Formula & Space group & Method & Result \\
\hline
monoclinic Gd₅Ru₂O₁₂ & C2/m & r2SCAN & shear modulus G 69 GPa; Young's modulus E 182 GPa \\
GeSi8As3 & P3m1 & HSE06 & mean atomic volume 22.5 Å3/atom \\